Computed values

With DFT (PBEsol), we obtain for tetrataenite (FeNi) (+2% equibiaxial strain in (001)) (remark: doubtful) a strain energy per atom of 6.894 meV/atom. Calculations on BaZn2As2 (Pnma) (-1.5% [100] uniaxial strain) with DFT-LDA yield a longest As bond length in the first coordination shell of 2.560 Å and a mean transverse strain ε_trans of 0.382 %. With SevenNet-0 (machine-learned potential), we obtain for La3Ge2N3O4 (I-4m2) a lowest ω_opt(Γ) (< 0 if imaginary) of -102.4 cm-1. Calculations on CdSn5O6 (Cm) (at p = 10 GPa) with DFT (r2SCAN) yield a calculated electronic band gap of 0.00 eV.